Computed values

| Formula | Symmetry | Theory | Drude plasma frequency [eV] | rms Fermi velocity ⟨v_F²⟩^(1/2) [×10⁵ m/s] | ρλ [×10⁻¹⁶ Ω m²] | Minimum plasma frequency [eV] | Maximum plasma frequency [eV] | Best-axis ρλ [×10⁻¹⁶ Ω m²] |
|---|---|---|---|---|---|---|---|---|
| CaEu₂SbO₆ | P2₁/c | DFT-r2SCAN | 0.26 | 0.16 | 119 | 0.10 | 0.40 | 57.7 |
| intermetallic Y₂Rh₂ZnAl | Ibam | DFT-r2SCAN | 3.70 | 4.15 | 15.9 | 2.63 | 4.26 | 12.1 |
| intermetallic ScMoAl₂ | Immm | DFT-r2SCAN | 3.75 | 5.63 | 20.8 | 3.56 | 3.93 | 18.9 |
| zirconium niobium nitride Zr₄NbN₄ | I4/m | DFT-r2SCAN | 3.60 | 4.45 | 18.7 | 2.74 | 3.96 | 15.5 |